Computed values

GaAs, Be–vacancy defect pair (BeGa–VAs), charge 0, atom: Be with 3 As at 2.21 Å, part of the defect | r2SCAN ΔSCF (remark: such values missed their lab check, which had only other elements; one k-point can split like atoms by about 0.3 eV; functionals differ on Be's initial-state shifts) | Be 1s initial-state CLS vs. Be_Ga (q = -1): 0.54 eV | final-state contribution to the Be 1s core-level shift relative to Be on the Ga site in charge state -1: 0.19 eV